Simulation summary

[r2SCAN+rVV10] MgIn2Sb2Te in Cmc2_1: density = 5.02 g/cm³, energy above the convex hull of competing phases = 74 meV per atom, E_coh = 2.94 eV atom⁻¹
[r²SCAN] V3Cr3C in Fd-3m: density = 6.65 g/cm³, energy above the convex hull of competing phases = 148 meV per atom, E_coh = 4.66 eV atom⁻¹, density of states at the Fermi level = 0.24 per eV per atom
[GGA-PBEsol] Ta3B2C2 in P-6m2: density = 13.82 g/cm³, energy above the convex hull of competing phases = 44 meV per atom, density of states at the Fermi level = 0.35 per eV per atom
[OFR2] CaNiN in P4_2/mmc: density = 4.33 g/cm³, density of states at the Fermi level = 0.43 per eV per atom
[r2SCAN+U] CoHf4(AsO4)6 in R-3: density = 5.04 g/cm³, energy above the convex hull of competing phases = 18 meV per atom
[r²SCAN] PtCuBe4 in F-43m: density = 8.68 g/cm³, energy above the convex hull of competing phases = 14 meV per atom, E_coh = 4.55 eV atom⁻¹, density of states at the Fermi level = 0.22 per eV per atom
[r²SCAN] Ca3GeSe2S2 in Cc: density = 3.50 g/cm³, energy above the convex hull of competing phases = 39 meV per atom, E_coh = 4.47 eV atom⁻¹
[r2SCAN+rVV10] Th2CF in R-3m: density = 11.40 g/cm³, energy above the convex hull of competing phases = 54 meV per atom, E_coh = 6.94 eV atom⁻¹, density of states at the Fermi level = 0.43 per eV per atom
[r2SCAN+rVV10] Mg4P2IBr in I-42m: density = 2.71 g/cm³, energy above the convex hull of competing phases = 180 meV per atom, E_coh = 3.04 eV atom⁻¹
[r²SCAN] TiCoNiAl in F-43m: density = 6.37 g/cm³, E_coh = 5.04 eV atom⁻¹, density of states at the Fermi level = 0.213 per eV per atom
[r²SCAN] Cr4C3 in Pm-3m: density = 5.95 g/cm³, energy above the convex hull of competing phases = 176 meV per atom, E_coh = 5.08 eV atom⁻¹, density of states at the Fermi level = 0.49 per eV per atom
[r²SCAN] Ca5Si3 in I4/mcm: density = 2.19 g/cm³, energy above the convex hull of competing phases = -4 meV per atom, E_coh = 3.62 eV atom⁻¹, density of states at the Fermi level = 0.25 per eV per atom [measured: density 2.22 g/cm³ (Cr5B3 type, single crystal, X-ray density)]
[r2SCAN+rVV10] HfGe2MoTe3O2F16 in P1: density = 4.75 g/cm³, energy above the convex hull of competing phases = 40 meV per atom, E_coh = 4.47 eV atom⁻¹
[r²SCAN] ZrW4Cu in P4/nmm: density = 15.24 g/cm³, energy above the convex hull of competing phases = 68 meV per atom, E_coh = 6.93 eV atom⁻¹, density of states at the Fermi level = 0.45 per eV per atom
[r²SCAN] Nb2Re in I4/mmm: density = 12.25 g/cm³, energy above the convex hull of competing phases = -7 meV per atom, E_coh = 7.09 eV atom⁻¹, density of states at the Fermi level = 0.39 per eV per atom
[r2SCAN+rVV10] GaAlIr2Te8 in P2/m: density = 8.19 g/cm³, energy above the convex hull of competing phases = 76 meV per atom, E_coh = 3.80 eV atom⁻¹, density of states at the Fermi level = 0.43 per eV per atom
[r²SCAN] B2 CoSi: density = 6.85 g/cm³, E_coh = 5.02 eV atom⁻¹, density of states at the Fermi level = 0.287 per eV per atom [measured: CoSi (P213): density 6.56 g/cm³ (300 K)]
[r2SCAN+rVV10] Rh3Pt3Sn2Bi4 in P-3m1: density = 13.02 g/cm³, energy above the convex hull of competing phases = 33 meV per atom, E_coh = 4.73 eV atom⁻¹, density of states at the Fermi level = 0.48 per eV per atom
[r2SCAN+rVV10] ordered In2Se2.5S0.5 in I-4m2: density = 5.55 g/cm³, energy above the convex hull of competing phases = 17 meV per atom, E_coh = 3.39 eV atom⁻¹
[r²SCAN] Rb2CuI3 in Pnma: density = 4.24 g/cm³, energy above the convex hull of competing phases = 14 meV per atom, E_coh = 2.74 eV atom⁻¹
[OFR2] Pt8AlSnGe6 in Pm: density = 13.47 g/cm³, density of states at the Fermi level = 0.25 per eV per atom
[r²SCAN] Rh2AlGe2 in P-3m1: density = 8.07 g/cm³, E_coh = 5.00 eV atom⁻¹, density of states at the Fermi level = 0.202 per eV per atom
[r²SCAN] MoTe2O7 in P2_1/c: density = 5.13 g/cm³, energy above the convex hull of competing phases = -9 meV per atom, E_coh = 4.48 eV atom⁻¹
[r2SCAN+rVV10] Cd4(OH)S3Cl in P2_1/m: density = 4.63 g/cm³, energy above the convex hull of competing phases = 47 meV per atom, E_coh = 3.06 eV atom⁻¹